Simulation summary

According to r2SCAN+rVV10 with HSE06 band edges, C on Se's site in gamma-InSe (R3m) (on the 3a site with 3 In neighbours at a mean 2.65 Å) (remark: such peaks were too low in GaN) has a vertical emission energy for radiative electron capture by the 0 state of 0.76 eV. According to LC-ωPBE-D3(BJ)/SMD//B3LYP-D4 with no outer waters, the aqueous conversion of [Ce(NO3)(OH)(H2O)6]⁺ (distorted tricapped trigonal prismatic, doublet, ligand bound by 2 O) to [Ce(NO3)(OH)(H2O)5]⁺ (dodecahedral, doublet, ligand bound by 2 O) (balanced by liquid water; ligand, in any protonation state: nitrate) (remark: not checked against measurements) has a standard-state Gibbs free energy change (25 °C) of 2.1 kJ mol⁻¹. At the PBEsol on HSE06 geometries level, a pair made of oxygen at an interstitial site and substitutional gold in Si-I (charge 0, spin 1/2, about Cs symmetry, nucleus: Si with 4 Si at 2.35 to 2.36 Å, 2.36 Å from the atom with the most spin, mean of 2 alike) (remark: the isotropic part lacks core polarization) shows a ²⁹Si a_iso of -14.2 MHz and an axial spin-dipolar term b of the ²⁹Si A-tensor (A∥ = a_iso + 2b) of -3.79 MHz. According to HSE06-D3(BJ)//r2SCAN+rVV10, the ligand transfer F* + SiBr4 → Br* + SiFBr3, which hands Br to a top La atom (originally bonded to 9 F) on (0001) facet of LaF3 (lateral cell area of 1.33 nm²) (remark: not checked against measurements) has an adsorption energy E_ads prior to reaction, with negative values for exothermic adsorption of -0.86 eV, a net reaction energy including product desorption, relative to the separated reactants of -0.83 eV, an energy of the adsorbed product state with respect to the separated reactants of -1.63 eV and an E_des(product) of 0.81 eV.